Computed values

SnCu2SeS2 in Cmc2_1, no. 36 | DFT (r2SCAN) | formation energy per atom: -0.4 eV/atom
In8AsP7 in F-43m, no. 216 | hybrid DFT (HSE06) | formation energy per atom: -0.3 eV/atom
Sc2GeS in I41/amd | r²SCAN+rVV10 | formation energy per atom: -1.6 eV/atom
trigonal GST147 | DFT (r2SCAN) | formation energy per atom: -0.1 eV/atom [experiment: formation enthalpy = -135.32 kJ/mol (layered tetradymite-like, 298 K, silver-saturated, extrapolated from 455-505 K, EMF of galvanic cells)]
BiSc24In7S48 in R3 | r²SCANh | formation energy per atom: -1.8 eV/atom
RuMg15Si16O48 in Cm, no. 8 | DFT (r2SCAN) | formation energy per atom: -2.7 eV/atom
RhBaAs in P2_13, no. 198 | r²SCAN+rVV10 | formation energy per atom: -1.0 eV/atom
CdSnN2 (cadmium tin nitride) in Pmc2_1, no. 26 | DFT (r2SCAN) | formation energy per atom: 0.1 eV/atom